First-principles data

| formula | system | functional | remark | result |
|---|---|---|---|---|
| BBr3(a) → BBr2(a) + Br(a) on the W(110) facet | - | harmonic transition-state theory on RPBE//rev-vdW-DF2 | the saddle is mainly another motion than the bond's breaking | log10 of the rate constant of the forward reaction in s⁻¹ at 200 °C 11.0; log10 of the rate constant of the forward reaction in s⁻¹ at 300 °C 11.3; log10 of the rate constant of the forward reaction in s⁻¹ at 400 °C 11.4; common logarithm of the rate constant of the back reaction in s⁻¹ per site, at 300 °C and unit coverages -10.7; log10 of the reactive sticking coefficient at 300 °C -6.6 |
| Al(CH3)3* + TaCl5* → Al(CH3)3Cl* + TaCl4* step on the (110) surface of Al3Ta with Al termination | - | harmonic transition-state theory on optB88-vdW//rev-vdW-DF2 | the same calculation in rev-vdW-DF2 missed its lab check on barriers; further bonds break past the saddle | log10 of the forward reaction rate per site in s⁻¹ at unit coverages and 200 °C 6.2; log10 of the forward reaction rate per site in s⁻¹ at unit coverages and 300 °C 7.1; log10 of the forward reaction rate per site in s⁻¹ at unit coverages and 400 °C 7.8 |
| reaction MoO(C2H5)F3* + H* → MoOF3* + C2H6* on the Mo(110) surface | - | harmonic transition-state theory on r²SCAN+rVV10//rev-vdW-DF2 | the same calculation in rev-vdW-DF2 missed its lab check on barriers | log10 of the forward reaction rate per site in s⁻¹ at unit coverages and 200 °C 0.6; log10 of the forward reaction rate per site in s⁻¹ at unit coverages and 300 °C 2.9; log10 of the forward reaction rate per site in s⁻¹ at unit coverages and 400 °C 4.5; common logarithm of the rate constant of the back reaction in s⁻¹ per site, at 300 °C and unit coverages 3.9 |
| breakdown of CCHNC already adsorbed on Co/Si-terminated CoSi(100) into CHC* and CN* | - | harmonic transition-state theory on rev-vdW-DF2 | this method missed its lab check on barriers | log10 of the rate constant of the forward reaction in s⁻¹ at 200 °C 3.7; log10 of the rate constant of the forward reaction in s⁻¹ at 300 °C 5.5; log10 of the rate constant of the forward reaction in s⁻¹ at 400 °C 6.7; common logarithm of the rate constant of the back reaction in s⁻¹ per site, at 300 °C and unit coverages 7.7 |
| AlHCl₂(a) → AlCl₂(a) + H(a) on NiAl(110)-Al/Ni | - | harmonic transition-state theory on RPBE//rev-vdW-DF2 | - | log10 of the rate constant of the forward reaction in s⁻¹ at 200 °C 13.0; log10 of the rate constant of the forward reaction in s⁻¹ at 300 °C 13.0; log10 of the rate constant of the forward reaction in s⁻¹ at 400 °C 13.1; common logarithm of the rate constant of the back reaction in s⁻¹ per site, at 300 °C and unit coverages 11.5; log10 of the reactive sticking coefficient at 300 °C 0.0 |
| reaction HiPr-amd* → iPr-amd* + H* on Cu(111) | HiPr-amd: N,N'-diisopropylacetamidine, iPr-amd: N,N'-diisopropylacetamidinate | harmonic transition-state theory on r²SCAN+rVV10//rev-vdW-DF2 | the same calculation in rev-vdW-DF2 missed its lab check on barriers | log10 of the rate constant of the forward reaction in s⁻¹ at 200 °C 5.5; log10 of the rate constant of the forward reaction in s⁻¹ at 300 °C 6.8; log10 of the rate constant of the forward reaction in s⁻¹ at 400 °C 7.7; common logarithm of the rate constant of the back reaction in s⁻¹ per site, at 300 °C and unit coverages 5.8; log10 of the reactive sticking coefficient at 300 °C -0.4 |
| reaction Co(EtCp)* + H* → Co* + EtCpH* on Co(0001) | EtCpH: 1-ethylcyclopentadiene | harmonic transition-state theory on optB88-vdW//rev-vdW-DF2 | the same calculation in rev-vdW-DF2 missed its lab check on barriers; only an estimate, as no saddle converged | log10 of the forward reaction rate per site in s⁻¹ at unit coverages and 200 °C -10.3; log10 of the forward reaction rate per site in s⁻¹ at unit coverages and 300 °C -6.3; log10 of the forward reaction rate per site in s⁻¹ at unit coverages and 400 °C -3.6; common logarithm of the rate constant of the back reaction in s⁻¹ per site, at 300 °C and unit coverages 2.5 |
| CH2N(a) → HCN(a) + H(a) on the Rh(111) facet | - | harmonic transition-state theory on optB88-vdW//rev-vdW-DF2 | the same calculation in rev-vdW-DF2 missed its lab check on barriers | log10 of the rate constant of the forward reaction in s⁻¹ at 200 °C 4.8; log10 of the rate constant of the forward reaction in s⁻¹ at 300 °C 6.3; log10 of the rate constant of the forward reaction in s⁻¹ at 400 °C 7.3; common logarithm of the rate constant of the back reaction in s⁻¹ per site, at 300 °C and unit coverages 6.5 |
| the reaction CH2* → CH* + H* on Ru(10-15) | - | harmonic transition-state theory on rev-vdW-DF2 | this method missed its lab check on barriers | log10 of the rate constant of the forward reaction in s⁻¹ at 200 °C 10.4; log10 of the rate constant of the forward reaction in s⁻¹ at 300 °C 10.8; log10 of the rate constant of the forward reaction in s⁻¹ at 400 °C 11.2; common logarithm of the rate constant of the back reaction in s⁻¹ per site, at 300 °C and unit coverages 5.0 |
| surface reaction CH3NH_ads → CH3N_ads + H_ads on NiSi(010) terminated by both Ni and Si atoms (axis convention b < a < c) | - | harmonic transition-state theory on optB88-vdW//rev-vdW-DF2 | the same calculation in rev-vdW-DF2 missed its lab check on barriers | log10 of the rate constant of the forward reaction in s⁻¹ at 200 °C 4.0; log10 of the rate constant of the forward reaction in s⁻¹ at 300 °C 5.7; log10 of the rate constant of the forward reaction in s⁻¹ at 400 °C 6.9; common logarithm of the rate constant of the back reaction in s⁻¹ per site, at 300 °C and unit coverages 1.9 |
| reaction Ir(chd)* → Ir(cyclo[CH2CHCHCHCHCH])* + H* on Ir(111) | chd: 1,3-cyclohexadiene | harmonic transition-state theory on r²SCAN+rVV10//rev-vdW-DF2 | the same calculation in rev-vdW-DF2 missed its lab check on barriers | log10 of the rate constant of the forward reaction in s⁻¹ at 200 °C 7.8; log10 of the rate constant of the forward reaction in s⁻¹ at 300 °C 8.7; log10 of the rate constant of the forward reaction in s⁻¹ at 400 °C 9.2; common logarithm of the rate constant of the back reaction in s⁻¹ per site, at 300 °C and unit coverages 6.4 |
| the reaction MoI* → Mo* + I* on Mo/N-terminated β-Mo2N(001) | - | harmonic transition-state theory on RPBE//rev-vdW-DF2 | - | log10 of the rate constant of the forward reaction in s⁻¹ at 200 °C 11.5; log10 of the rate constant of the forward reaction in s⁻¹ at 300 °C 11.7; log10 of the rate constant of the forward reaction in s⁻¹ at 400 °C 11.8; common logarithm of the rate constant of the back reaction in s⁻¹ per site, at 300 °C and unit coverages 10.8 |
| elementary step TiCl2(ads) + H(ads) → TiCl(ads) + HCl(ads) on the Al-terminated (110) surface of Al3Ti | - | harmonic transition-state theory on r²SCAN+rVV10//rev-vdW-DF2 | the same calculation in rev-vdW-DF2 missed its lab check on barriers | log10 of the forward reaction rate per site in s⁻¹ at unit coverages and 200 °C -7.3; log10 of the forward reaction rate per site in s⁻¹ at unit coverages and 300 °C -3.4; log10 of the forward reaction rate per site in s⁻¹ at unit coverages and 400 °C -0.8; common logarithm of the rate constant of the back reaction in s⁻¹ per site, at 300 °C and unit coverages 12.1 |
| the reaction SiClOC(CH3)(CHC(CH3)(O))* → acac* + SiCl* on Si-terminated IrSi(011) (axes b < a < c) | acac: acetylacetonate | harmonic transition-state theory on optB88-vdW//rev-vdW-DF2 | the same calculation in rev-vdW-DF2 missed its lab check on barriers | log10 of the rate constant of the forward reaction in s⁻¹ at 200 °C 2.0; log10 of the rate constant of the forward reaction in s⁻¹ at 300 °C 4.2; log10 of the rate constant of the forward reaction in s⁻¹ at 400 °C 5.7; common logarithm of the rate constant of the back reaction in s⁻¹ per site, at 300 °C and unit coverages 12.5 |
| the reaction Ti(C2H5)CpCl2* + H* → TiCpCl2* + C2H6* on Al-terminated γ-TiAl(110) | - | harmonic transition-state theory on optB88-vdW//rev-vdW-DF2 | the same calculation in rev-vdW-DF2 missed its lab check on barriers; the barrier may be far too high, as the path may not begin at the reactant's lowest pose | log10 of the forward reaction rate per site in s⁻¹ at unit coverages and 200 °C -1.6; log10 of the forward reaction rate per site in s⁻¹ at unit coverages and 300 °C 1.0; log10 of the forward reaction rate per site in s⁻¹ at unit coverages and 400 °C 2.8; common logarithm of the rate constant of the back reaction in s⁻¹ per site, at 300 °C and unit coverages -6.6 |
| elementary step SiIOH* → SiOH* + I* on Si-terminated MoSi2(10-11) (hexagonal phase) | - | harmonic transition-state theory on r²SCAN+rVV10//rev-vdW-DF2 | the same calculation in rev-vdW-DF2 missed its lab check on barriers; the saddle has no imaginary mode on a rigid slab; the barrier may be too low, as DFT didn't follow the whole path | log10 of the rate constant of the forward reaction in s⁻¹ at 200 °C 9.9; log10 of the rate constant of the forward reaction in s⁻¹ at 300 °C 10.6; log10 of the rate constant of the forward reaction in s⁻¹ at 400 °C 11.1 |
| reaction CHCC* → CCC* + H* on Si-terminated ZrSi2(021) (axes c < a < b) | - | harmonic transition-state theory on RPBE//rev-vdW-DF2 | - | log10 of the rate constant of the forward reaction in s⁻¹ at 200 °C -1.3; log10 of the rate constant of the forward reaction in s⁻¹ at 300 °C 1.2; log10 of the rate constant of the forward reaction in s⁻¹ at 400 °C 3.0; common logarithm of the rate constant of the back reaction in s⁻¹ per site, at 300 °C and unit coverages 4.6 |
| loss of one Br atom from adsorbed SiBr3N(CH3)2 to the surface, forming SiBr2N(CH3)2* and Br*, on Si-terminated TiSi2 (C54) (111) | - | harmonic transition-state theory on rev-vdW-DF2 | this method missed its lab check on barriers | log10 of the rate constant of the forward reaction in s⁻¹ at 200 °C 7.5; log10 of the rate constant of the forward reaction in s⁻¹ at 300 °C 8.4; log10 of the rate constant of the forward reaction in s⁻¹ at 400 °C 9.1; common logarithm of the rate constant of the back reaction in s⁻¹ per site, at 300 °C and unit coverages -1.1; log10 of the reactive sticking coefficient at 300 °C -4.0 |
| surface reaction CH4* → CH3* + H* on the Si-terminated MnP-type RhSi(011) surface (axes b < a < c) | - | harmonic transition-state theory on r²SCAN+rVV10//rev-vdW-DF2 | the same calculation in rev-vdW-DF2 missed its lab check on barriers | log10 of the rate constant of the forward reaction in s⁻¹ at 200 °C -0.3; log10 of the rate constant of the forward reaction in s⁻¹ at 300 °C 1.5; log10 of the rate constant of the forward reaction in s⁻¹ at 400 °C 2.8; common logarithm of the rate constant of the back reaction in s⁻¹ per site, at 300 °C and unit coverages -0.5; log10 of the reactive sticking coefficient at 300 °C -9.6 |
| breakdown of CH2NH already adsorbed on Al/Ir-terminated IrAl(110) into CH2* and NH* | - | harmonic transition-state theory on optB88-vdW//rev-vdW-DF2 | the same calculation in rev-vdW-DF2 missed its lab check on barriers | log10 of the rate constant of the forward reaction in s⁻¹ at 200 °C 4.4; log10 of the rate constant of the forward reaction in s⁻¹ at 300 °C 6.0; log10 of the rate constant of the forward reaction in s⁻¹ at 400 °C 7.2; common logarithm of the rate constant of the back reaction in s⁻¹ per site, at 300 °C and unit coverages 5.8; log10 of the reactive sticking coefficient at 300 °C 0.0 |
| surface reaction CH3N(CH3)CHC(CH2)O* → CH3N(CH2)CHC(CH2)O* + H* on the Ni-terminated δ-Ni2Si(100) surface (axes b < a < c) | - | harmonic transition-state theory on RPBE//rev-vdW-DF2 | - | log10 of the rate constant of the forward reaction in s⁻¹ at 200 °C 2.6; log10 of the rate constant of the forward reaction in s⁻¹ at 300 °C 4.4; log10 of the rate constant of the forward reaction in s⁻¹ at 400 °C 5.8; common logarithm of the rate constant of the back reaction in s⁻¹ per site, at 300 °C and unit coverages 7.2 |
| surface reaction CH3C(CH2)CH3_ads → CH3C(CH2)CH2_ads + H_ads on RhAl(110), Al/Rh termination | - | harmonic transition-state theory on r²SCAN+rVV10//rev-vdW-DF2 | the same calculation in rev-vdW-DF2 missed its lab check on barriers | log10 of the rate constant of the forward reaction in s⁻¹ at 200 °C 6.9; log10 of the rate constant of the forward reaction in s⁻¹ at 300 °C 8.0; log10 of the rate constant of the forward reaction in s⁻¹ at 400 °C 8.8; common logarithm of the rate constant of the back reaction in s⁻¹ per site, at 300 °C and unit coverages 5.7; log10 of the reactive sticking coefficient at 300 °C -0.4 |
| CH3NC(CH3)NCH2(a) → CH3NC(CH3)NCH(a) + H(a) on the Ni(111) facet | - | harmonic transition-state theory on r²SCAN+rVV10//rev-vdW-DF2 | the same calculation in rev-vdW-DF2 missed its lab check on barriers | log10 of the rate constant of the forward reaction in s⁻¹ at 200 °C 8.2; log10 of the rate constant of the forward reaction in s⁻¹ at 300 °C 9.1; log10 of the rate constant of the forward reaction in s⁻¹ at 400 °C 9.8; common logarithm of the rate constant of the back reaction in s⁻¹ per site, at 300 °C and unit coverages 7.8; log10 of the reactive sticking coefficient at 300 °C 0.0 |
| Al–CH3 bond cleavage in adsorbed Al(CH3), giving Al* + CH3*, on Al/Sc-terminated Al3Sc(111) | - | harmonic transition-state theory on r²SCAN+rVV10//rev-vdW-DF2 | the same calculation in rev-vdW-DF2 missed its lab check on barriers; a stray imaginary mode, so a lower structure may lie near | log10 of the rate constant of the forward reaction in s⁻¹ at 200 °C -0.7; log10 of the rate constant of the forward reaction in s⁻¹ at 300 °C 1.8; log10 of the rate constant of the forward reaction in s⁻¹ at 400 °C 3.5; common logarithm of the rate constant of the back reaction in s⁻¹ per site, at 300 °C and unit coverages 5.3 |
| the reaction Al(CH3)2(Cp)* → Al(CH3)(Cp)* + CH3* on Al/Co-terminated CoAl(110) | - | harmonic transition-state theory on r²SCAN+rVV10//rev-vdW-DF2 | the same calculation in rev-vdW-DF2 missed its lab check on barriers; no saddle, as the path falls straight to the products; the slab's lower magnetic state isn't used | log10 of the rate constant of the forward reaction in s⁻¹ at 200 °C 12.6; log10 of the rate constant of the forward reaction in s⁻¹ at 300 °C 12.8; log10 of the rate constant of the forward reaction in s⁻¹ at 400 °C 12.9; common logarithm of the rate constant of the back reaction in s⁻¹ per site, at 300 °C and unit coverages -0.6; log10 of the reactive sticking coefficient at 300 °C 0.0 |
| reaction Cu(dmap)2* → Cu(CH3N(CH3)CH2C(CH3)O)(dmap)* + H* on Al-terminated θ-CuAl2(001) precovered with 5.5 CH3 per nm² | 1.83 nm² cell, dmap: 1-dimethylamino-2-propoxide | harmonic transition-state theory on optB88-vdW//rev-vdW-DF2 | the same calculation in rev-vdW-DF2 missed its lab check on clean surfaces' barriers; the surface itself rearranges; the layer rearranges into a higher form than its reference, and a lower one may exist; may be too fast, as any rise to the separated fragments isn't counted | log10 of the rate constant of the forward reaction in s⁻¹ at 200 °C -5.2; log10 of the rate constant of the forward reaction in s⁻¹ at 300 °C -2.0; log10 of the rate constant of the forward reaction in s⁻¹ at 400 °C 0.3; base-10 logarithm of the reaction probability per incident gas molecule at 300 °C, if not blocked by the layer 0.0 |
| reaction EtCpH* → (EtCp)* + H* on Si-terminated NiSi2(111) | EtCpH: 1-ethylcyclopentadiene | harmonic transition-state theory on rev-vdW-DF2 | this method missed its lab check on barriers | log10 of the rate constant of the forward reaction in s⁻¹ at 200 °C 4.3; log10 of the rate constant of the forward reaction in s⁻¹ at 300 °C 6.1; log10 of the rate constant of the forward reaction in s⁻¹ at 400 °C 7.3; common logarithm of the rate constant of the back reaction in s⁻¹ per site, at 300 °C and unit coverages 5.9; log10 of the reactive sticking coefficient at 300 °C -0.6 |
| rearrangement of adsorbed Ta(NH2)Cl2 to adsorbed Ta(HCl)(NH)Cl on the N-terminated (10-11) surface of ε-TaN | - | harmonic transition-state theory on RPBE//rev-vdW-DF2 | - | log10 of the rate constant of the forward reaction in s⁻¹ at 200 °C -12.8; log10 of the rate constant of the forward reaction in s⁻¹ at 300 °C -8.1; log10 of the rate constant of the forward reaction in s⁻¹ at 400 °C -4.8; log10(k_−1/s⁻¹), reverse step, T = 300 °C 1.9 |
| elementary step TaH2(ads) + H(ads) → TaH(ads) + H2(ads) on the Si-terminated (10-12) surface of TaSi2 | - | harmonic transition-state theory on RPBE//rev-vdW-DF2 | the surface itself rearranges | log10 of the forward reaction rate per site in s⁻¹ at unit coverages and 200 °C 5.1; log10 of the forward reaction rate per site in s⁻¹ at unit coverages and 300 °C 6.7; log10 of the forward reaction rate per site in s⁻¹ at unit coverages and 400 °C 7.8; common logarithm of the rate constant of the back reaction in s⁻¹ per site, at 300 °C and unit coverages 8.5 |